First-principles data

Compound; Symmetry; System; Method; Result; lab value
VO (vanadium(II) oxide); No. 13; -; r²SCAN+U; "net magnetization 0.00 T; lowest energy among non-FM spin configurations, referenced to FM -485 meV per magnetic atom"; -
gallium ruthenium oxide Ga2RuO6; No. 60; -; r2SCAN; "largest site-resolved magnetic moment 0.80 μB; net magnetization 0.00 T; lowest energy among non-FM spin configurations, referenced to FM -45 meV per magnetic atom"; -
lanthanum iron vanadium oxide La2FeVO6; No. 12; start: HSE06; G₀W₀@HSE06; "E_g (G0W0/HSE06) 0.84 eV; minimum direct quasiparticle gap within a single spin channel (G_0W_0, HSE06 starting point) 1.08 eV; CBM spin splitting ΔE_CBM (G₀W₀/HSE06) 0.71 eV; energy separation between spin-up and spin-down valence band maxima from one-shot GW on HSE06 1.69 eV"; -
NH4CrCl3; No. 9; -; r²SCAN+rVV10; formation energy from the elements -0.95 eV/atom; -
niobium germanide NbGe5; No. 1; -; r2SCAN; formation energy from the elements 0.16 eV/atom; -
Ta2PtSn3 intermetallic; No. 115; -; r2SCAN; formation energy from the elements 0.12 eV/atom; -
CuF2 (cupric fluoride); No. 91; -; r²SCAN+rVV10; formation energy from the elements -1.81 eV/atom; CuF2 (P21/c): formation enthalpy -531 kJ/mol (298 K)
VSCl (10-2); No. 11; -; r²SCAN+rVV10; surface energy σ 0.28 J/m2; -
V6Ta2Sr7KO24; No. 166; -; PBEsol; formation energy from the elements -2.86 eV/atom; -
Ca7Li10K2B48F12; No. 123; no spin; r²SCAN+rVV10; formation energy from the elements -1.23 eV/atom; -
CaBe5P4; P21/c; -; HSE06; theoretical min. direct gap 1.30 eV; -
LiMg2Ti4VN8; P-4m2; -; PBEsol; "shear modulus G 176 GPa; Young's modulus E 425 GPa"; -